1. NaScAg<sub>2</sub>Cl<sub>6</sub> [R3, No. 146]: rSCAN (remark: doubtful: it includes the strain energy of another functional's geometry) E<sub>form</sub> -1.64 eV/atom
2. La<sub>12</sub>Ga<sub>3</sub>Al [P4/mmm, No. 123]: HSE06 E<sub>form</sub> -0.27 eV/atom
3. MgGa<sub>6</sub>Al [P4/mmm, No. 123]: PET-OMat-S (machine-learned potential) E<sub>form</sub> -0.02 eV/atom
4. Cd<sub>4</sub>Mg<sub>3</sub>S<sub>6</sub>Se [R3m, No. 160]: HSE06 (remark: doubtful: it includes the strain energy of another functional's geometry) E<sub>form</sub> -1.06 eV/atom
5. TaC [F-43m]: HSE06 E<sub>form</sub> -0.17 eV/atom; vs expt.: TaC (face-centred cubic, Fm-3m): formation enthalpy = -144.8 kJ/mol
6. TiRh<sub>4</sub>In<sub>3</sub> [I4/mmm, No. 139]: LDA (remark: doubtful: it includes the strain energy of another functional's geometry) E<sub>form</sub> -0.55 eV/atom
7. BaAgCl<sub>6</sub> [R-3m, No. 166]: LDA E<sub>form</sub> -1.37 eV/atom
8. V<sub>3</sub>SiO [Cmcm, No. 63]: PBEsol E<sub>form</sub> -1.09 eV/atom
9. diindium selenide [P-3m1, No. 164]: BEEF-vdW (remark: doubtful: it includes the strain energy of another functional's geometry) E<sub>form</sub> -0.28 eV/atom
10. H<sub>2</sub>Mg<sub>2</sub>O<sub>3</sub> [P-3m1, No. 164]: LDA (remark: doubtful: it includes the strain energy of another functional's geometry) E<sub>form</sub> -2.29 eV/atom
11. CaCe<sub>2</sub>O<sub>4</sub> [Fd-3m, No. 227]: r2SCAN E<sub>form</sub> -3.47 eV/atom
12. Sn<sub>3</sub>Si [Imm2, No. 44]: HSE06 (remark: doubtful: it includes the strain energy of another functional's geometry) E<sub>form</sub> 0.13 eV/atom
13. YIr<sub>2</sub>GeP [I4mm, No. 107]: LDA (remark: doubtful: it includes the strain energy of another functional's geometry) E<sub>form</sub> -0.90 eV/atom
14. CeCuPO [R-3m, No. 166]: PBEsol E<sub>form</sub> -1.84 eV/atom
15. PbCdSn<sub>2</sub>Se<sub>4</sub> [Imma, No. 74]: r2SCAN E<sub>form</sub> -0.51 eV/atom
16. Pt<sub>3</sub>Ge [Imma, No. 74]: r2SCAN+rVV10 (remark: doubtful: it includes the strain energy of another functional's geometry) E<sub>form</sub> -0.32 eV/atom